First-principles data

compound	symmetry	case	functional	remark	result
Nb$_{2}$InC MAX phase	P6$_{3}$/mmc	-	DFT-HSE06	-	lowest zone-center optical phonon frequency (negative if imaginary) 69.69 cm⁻¹
YScCu2Ge2	P3m1	-	SevenNet-l3i5 (machine-learned potential)	-	stiffness matrix element C44 47.02 GPa; Hill-averaged Poisson ratio 0.304; aggregate compressional wave velocity V$_{P}$ 4.834 km/s; speed of sound (shear waves, polycrystal) 2.567 km/s; Debye characteristic temperature from elastic data 326.8 K
cubic MnRhPtGa	F$\bar{4}$3m	-	DFT-HSE06	without LO-TO splitting	maximum zone-center phonon frequency (no LO-TO splitting) 242 cm⁻¹
NaAlSbH	P63mc	-	DFT-r2SCAN	-	formation enthalpy -0.38 eV atom⁻¹
LaLuCu2O2Se2	P4mm	-	DFT-PBEsol	-	hole effective mass m$_{h}$* harmonically averaged over directions 0.490 m_e; Hill shear modulus 31.93 GPa; E$_{VRH}$ 85.63 GPa; stiffness matrix element C11 182.5 GPa; stiffness matrix element C12 54.26 GPa
tetragonal LaC$_{2}$	I4/mmm	at the lattice parameters of EuC$_{2}$	DFT-PBEsol	-	mean nearest-neighbour distance 1.714 Å; average distance from the La site to its 10 nearest neighbors 2.728 Å
orthorhombic RhCu$_{3}$	Pmmm	-	DFT-PBEsol	-	V/N 12.0 Å^3/atom
cubic CuInGa$_{4}$O$_{8}$	F$\bar{4}$3m	-	DFT-PBEsol	-	bulk modulus B 174 GPa
rhombohedral SrTeO$_{4}$	R$\bar{3}$m	-	DFT-PBEsol	doubtful: the cell is unstable against strain in DFT	stiffness matrix element C11 157.0 GPa; stiffness matrix element C12 177.8 GPa; stiffness matrix element C13 88.07 GPa; stiffness matrix element C33 212.7 GPa; stiffness matrix element C44 97.54 GPa
cubic LiYAuIn	F$\bar{4}$3m	-	MACE-MPA-0 (machine-learned potential)	without LO-TO splitting	maximum zone-center phonon frequency (no LO-TO splitting) 312 cm⁻¹
Al2GaAs3	R3	-	DFT-PBEsol	-	lowest zone-center optical phonon frequency (negative if imaginary) 62.17 cm⁻¹
NiAs-type NbS	-	+1.5% (10$\bar{1}$0) biaxial strain	DFT-HSE06	-	DOS within ~0.2 eV of E$_{F}$ 0.562 states/eV per atom; average v$_{F}$ 6.532 10⁵ m/s; strain energy per atom 7.177 meV/atom; mean in-plane stress σ$_{∥}$ (positive = tensile) 5.120 GPa
cubic HfPdCuIn	F$\bar{4}$3m	-	HSE03	-	stiffness matrix element C44 79.28 GPa; Hill-averaged Poisson ratio 0.352
orthorhombic Cs$_{3}$BrCl$_{2}$	Cmcm	-	DFT-r2SCAN	-	volumetric mass density 3.400 g/cm3; mean nearest-neighbour distance 3.521 Å; lattice parameter a 14.71 Å; b 8.458 Å; lattice parameter c 8.630 Å; average nearest-neighbor distance around Cl (CN = 6) 3.528 Å
cubic TiC	-	+1% [110] uniaxial strain	DFT-PBEsol	without LO-TO splitting	maximum zone-center phonon frequency (no LO-TO splitting) 544 cm⁻¹
orthorhombic La$_{2}$Pt$_{2}$Hg	Immm	-	MS-B86bl	-	DOS within ~0.2 eV of E$_{F}$ 0.532 states/eV per atom